Computed values

With DFT-r2SCAN, we obtain for interstitial Ni in Dy2FeN3 in Immm (remark: 4f moments left out) a binding energy of one added Ni atom of -3.38 eV, a volume that one added Ni atom takes up of 12.2 Å³ and a change of the cell's net moment with one Ni atom added of 0.00 μB.
With DFT-r2SCAN, we obtain for interstitial nickel (Niᵢ) in C₄Nb₃Ta₂ in C2/m, #12 a binding energy of one added Ni atom of -1.80 eV, a volume that one added Ni atom takes up of 11.5 Å³ and a change of the cell's net moment with one Ni atom added of 0.00 μB.
With DFT-r2SCAN, we obtain for interstitial nickel (Niᵢ) in Al₂C₃V₅ in R-3m, #166 a binding energy of one added Ni atom of -1.45 eV, a volume that one added Ni atom takes up of 10.9 Å³ and a change of the cell's net moment with one Ni atom added of 0.00 μB.
With DFT-r2SCAN, we obtain for interstitial Ni in Mg3BN3 in P63/mmc a binding energy of one added Ni atom of -2.69 eV, a volume that one added Ni atom takes up of 10.1 Å³ and a change of the cell's net moment with one Ni atom added of 0.00 μB.
Calculations on interstitial nickel (Niᵢ) in CdMg₃Se₄ in P-43m, #215 with r2SCAN+rVV10 yield a binding energy of one added Ni atom of -2.09 eV, a volume that one added Ni atom takes up of 7.1 Å³ and a change of the cell's net moment with one Ni atom added of 0.00 μB.
Calculations on interstitial nickel (Niᵢ) in BPd₆ in C2/c, #15 with DFT-r2SCAN yield a binding energy of one added Ni atom of -2.30 eV, a volume that one added Ni atom takes up of 19.0 Å³ and a change of the cell's net moment with one Ni atom added of 2 μB.
With r2SCAN+rVV10, we obtain for interstitial nickel (Niᵢ) in NaPrSe₂ in R-3m, #166 (remark: 4f moments left out) a binding energy of one added Ni atom of -1.44 eV, a volume that one added Ni atom takes up of 6.6 Å³ and a change of the cell's net moment with one Ni atom added of 0.00 μB.
With r2SCAN+rVV10, we obtain for interstitial nickel (Niᵢ) in luzonite-type As₄GaIn₃ in P-43m, #215 a binding energy of one added Ni atom of -1.48 eV, a volume that one added Ni atom takes up of 8.5 Å³ and a change of the cell's net moment with one Ni atom added of 0.00 μB.